{"formula": "bare α-Al2O3(0001) slab", "case": "ordered monolayer of the phosphonic acid C2H7O3P (R-PO(OH)2 → RPO3H* + H*, R = ethyl, H* on a surface anion), coverage 2.56 molecules nm⁻², 1 per surface cell", "xc": "rev-vdW-DF2", "remark": "protons moved, so the layer isn't quite the equation's product; includes a rearrangement of the surface", "avg. no. of bonds to substrate [per molecule]": 3, "average distance from the adsorbate's O to the surface Al atoms it is bonded to [Å]": 1.82}
{"formula": "amorphous In-Ga-Zn oxide (In:Ga:Zn = 4:2:3)", "case": "O atom (bonded to 1 In and 2 Ga; 3.31 Å from the defect) at interstitial H (charge -1; as H on metal; nearest metals In at 1.9 Å, In at 1.9 Å, Ga at 2.8 Å, Ga at 2.9 Å and In at 3.2 Å)", "xc": "DFT-r2SCAN", "remark": "such values missed their lab check; a learned potential made the glass; usually not the lowest form at this charge", "¹⁷O C_Q [MHz]": 4.24, "η_Q": 0.42}
{"formula": "B1 CTi", "xc": "RPBE", "remark": "not checked against measurements", "squared Drude plasma energy [eV²]": 12.9}
{"formula": "Si dangling bond backed by two Si and one Ge near the interface of the HfO2/SiO2 stack on Si0.5Ge0.5(001) strained to Si", "case": "d = 0.6 Å into Si0.5Ge0.5, measured from interface 1 (SiO2 on the upper (001) face of Si0.5Ge0.5)", "xc": "DFT-HSE06", "remark": "one site in one model", "total spin magnetization in charge state 0 [Bohr magnetons]": 1, "shortest bond distance from the Si atom, to a neighboring Si, charge state 0 [Å]": 2.35, "q_IAO(Si), charge state 0 [e]": -0.03, "largest atomic Hirshfeld spin population, on Si, charge state 0 [Bohr magnetons]": 0.58}
{"formula": "amorphous TiO2 with 4.1 OH/nm²", "case": "reaction O-H* + Ru(dmbd)(CO)3 → O-Ru(CO)3(dmbd·H)* (Ru(dmbd)(CO)3 = tricarbonyl(2,3-dimethylbutadiene)ruthenium), supercell area 1.46 nm², p_gas = 10 Pa", "xc": "transition-state theory on rev-vdW-DF2//r2SCAN+rVV10", "remark": "this method missed its lab check on sticking probabilities; a lower path may exist; one patch of a glass that a learned potential made", "Arrhenius parameter E_a for the rate constant from the adsorbed state at 250 °C [eV]": 0.65, "log10 of the forward rate constant from the adsorbed state (s⁻¹) at 250 °C": 6.3, "common logarithm of the rate coefficient for the reverse process (per second) at 250 °C": 10.6, "log10 of forward reaction events per site per second at 250 °C, disregarding the reverse reaction": -1.0}
{"formula": "porous organosilicate glass (SiCOH) with two methyl groups to three Si (modelled as Si27C18O45H54)", "case": "reaction Si-O + HF → Si-F + H-O of one molecule with one Si-O bond, at one 1.63 Å bond picked for a low product, with the attacked Si bonded to 3 O and 1 C, and the leaving O to 2 Si at an angle of 138° to the bond, at the transition state", "xc": "r2SCAN+rVV10", "remark": "the glass is a bond-switching model; the highest of 2 saddles", "net Bader charge of the silicon atom under attack [e]": 3.15, "Bader charge of the leaving oxygen [e]": -1.56, "Bader charge of the molecule-derived F [e]": -0.82, "Bader effective charge of the H atom that undergoes transfer [e]": 0.69}
{"formula": "diamond cubic Si", "case": "substitutional sulfur impurity neighboring interstitial oxygen, charge 0, Cs symmetry, local vibrational mode: the 2nd highest of 2, mostly of atoms other than the defect's O and S", "xc": "DFT-r2SCAN", "fraction of the mode's kinetic energy on a Si atom 1.70 Å from the defect's O atom": 0.40, "fraction of the mode's kinetic energy on a Si atom 1.65 Å from the defect's O atom": 0.36, "kinetic energy distribution (KED) fraction for the O atom in the defect": 0.02}
{"formula": "bare Ru(0001)", "case": "reaction HfCp2Me2 → C12H15Hf* + H* (by C-H scission; HfCp2Me2 = bis(cyclopentadienyl)dimethylhafnium) at a full inhibitor layer of pyridine (bound by pyridine → pyridine*; 2.5 per nm²), 1.57 nm² cell, gas at 10 Pa", "xc": "transition-state theory on rev-vdW-DF2//r2SCAN+rVV10", "remark": "not checked against measurements; the inhibitors move aside, over an unknown barrier; with estimated vibrations", "Arrhenius parameter E_a for the rate constant from the adsorbed state at 250 °C [eV]": 1.46, "log10 of the forward rate constant from the adsorbed state (s⁻¹) at 250 °C": -3.5, "common logarithm of the rate coefficient for the reverse process (per second) at 250 °C": 1.2, "log10 of the reaction probability at 250 °C": -16.0}
{"formula": "rutile-phase TiO2", "case": "(100) film strained 50% of the way to the lattice of RuO2, space group Pnn2", "xc": "HSE06 on r2SCAN+rVV10 geometries", "remark": "not checked against measurements", "theoretical E_gap [eV]": 3.44}
{"formula": "gas-phase dissociation SiF3(hfac)⁺ (rearranged) → SiF2(hfac) + F⁺", "case": "hfac: hexafluoroacetylacetonato", "xc": "ωB97M-V//ωB97X-D3(BJ)", "remark": "not checked against measurements", "dissociation energy at 0 K [eV]": 11.43}
{"formula": "H2PO4⁻-assisted hydrolysis of the Si–N bond in SiF3-N(SiH3)2 (a silicon nitride cluster model) in aqueous solution", "case": "3 additional explicit H₂O, etchant at 1 mol L⁻¹, associative reaction path", "xc": "ωB97M-V/C-PCM//B3LYP-D4", "remark": "this method missed its lab check; the change with temperature is unreliable; another path, with a much lower barrier, may be taken instead; ωB97M-V's Si-N barriers are far below those from measured etch rates", "log10 k (Eyring, per bond, k in s⁻¹, 80 °C, 1 M etchant)": 5.5, "log10 k (Eyring, per bond, k in s⁻¹, 160 °C, 1 M etchant)": 5.0}
{"formula": "SiH2Cl2* dissociation to SiH2Cl* + Cl* at the (111) surface of molybdenum", "xc": "harmonic transition-state theory on rev-vdW-DF2", "remark": "this method missed its lab check on barriers; it probably has a faster way to split", "log10 k_f(200 °C) in s⁻¹": 12.1, "log10 k_f(300 °C) in s⁻¹": 12.2, "log10 k_f(400 °C) in s⁻¹": 12.3, "log10 of the reverse rate constant in s⁻¹ at 300 °C, per site at unit coverages": -6.9, "log₁₀ of the surface reaction probability per collision from the gas phase at 300 °C": 0.0}